First-principles data

Q: What does GGA-PBEsol give for Ga3BAs4 (Cm, #8)?
A: The G_VRH is 50.46 GPa, the E_VRH is 125.4 GPa, the Poisson's ratio νH in the Hill approximation is 0.242, the empirical-model Hv is 7.620 GPa and the isotropic aggregate VP is 5.301 km/s.

Task: estimate the r²SCAN result for the lithium scandium arsenide Li3ScAs2 (P-3m1, #164).
Answer: N(E) within ~0.2 eV of EF 0.029 states/eV per atom

Task: estimate the HSE result for In5AlP4Sb2 (Cm, #8) (-1% uniaxial strain along [010]).
Answer: calculated minimum direct band gap 0.403 eV

Task: estimate the HSE result for LaScPtFeZn4 (Amm2, #38).
Answer: N(E) within ~0.2 eV of EF 0.405 states/eV per atom, near-EF spin polarization -1.25 % and highest spin moment of any atom 3.007 Bohr magnetons

Q: What does GGA-PBEsol give for the Ir-Co-Al compound Ir2CoAl4 (P4/mmm, #123) (remark: without LO-TO splitting)?
A: The highest-frequency Γ mode without LO–TO splitting is 384 1/cm.

Task: estimate the WC result for the Hf-Pt-Pd compound Hf4PtPd (P4/mmm, #123).
Answer: N(E) within ~0.2 eV of EF 0.555 states/eV per atom

Q: What does HSE give for the Sr-Sc-Ag-Ga compound SrScAg2Ga2 (P-3m1, #164)?
A: The min. optical phonon freq. at Γ (imag. as negative) is 69.04 1/cm.

Q: What does BEEF-vdW give for the Ti-V compound TiV5 (Cmmm, #65)?
A: The V/N is 14.1 Å^3/atom.

Q: What does SOGGA give for BaAuGa2 (Cmcm)?
A: The ΔHf is -0.54 eV/atom.

Task: estimate the PET-MAD-S 1.6 (machine-learned potential) result for Rb2CuPo2 (Ibam) (+0.5% biaxial strain in the (001) plane).
Answer: E_strained − E_unstrained 0.174 meV/atom and mean in-plane stress (negative in compression) 0.147 GPa

Q: What does HSE give for Si2GeC3 (Cm, #8)?
A: The calculated band-gap energy is 2.43 eV.

Task: estimate the GGA-PBEsol result for Pb2AuCuS2F2 (P-4m2, #115).
Answer: ΔHf -0.97 eV/atom

Task: estimate the r²SCAN result for CsH3Cu2S2O10 (C2/m, #12).
Answer: mass density 3.582 g/cm3, mean nearest-neighbor separation 1.489 Å, unit cell dimension a 8.960 Å, b 6.277 Å, cell length c 8.723 Å and conventional unit cell angle β 113.0 deg

Q: What does SevenNet-l3i5 (machine-learned potential) give for the Pd-Pt compound PdPt4 (C2/m, #12) (+1% uniaxial strain along [010])?
A: The E_strained − E_unstrained is 0.757 meV/atom and the applied uniaxial stress (σ > 0 for tension) is 1.507 GPa.

Q: What does r²SCAN give for the Fe-Pd-Ni compound Fe3PdNi12 (P4/mmm, #123) (+3% shear strain between [001] and [110])?
A: The N(E) within ~0.4 eV of EF is 0.738 states/eV per atom, the near-EF spin polarization is -61.60 % and the highest spin moment of any atom is 3.134 Bohr magnetons.

Task: estimate the HSEsol result for the Mn-Fe-Co compound MnFe4Co3 (Pmm2, #25) (remark: doubtful: it relaxed to a cell whose proportions differ from the given one's by over 8%).
Answer: calculated band-gap energy 0.00 eV